wurtzite aluminium nitride [P6₃mc], S_N-Ga_Al pair, charge 0, spin 1/2, about Cs symmetry, nucleus: Al with 4 N at 1.89 to 1.92 Å, 2.64 Å from the atom with the most spin, mean of 2 alike by PBEsol on HSE06 geometries (remark: the sign means little, as η is near 1) → quadrupole coupling eQVzz/h of ²⁷Al -2.00 MHz
α-Al2O3 [R-3c], Os on Al's site, charge +2, spin 3/2, about C3 symmetry, nucleus: Al with 6 O at 1.82 to 2.03 Å, 3.6 Å from the atom with the most spin, mean of 3 alike by DD-PBE0 on HSE06 geometries → quadrupole coupling eQVzz/h of ²⁷Al 3.90 MHz, net spin on the atom (in its Voronoi cell) 0.004 electrons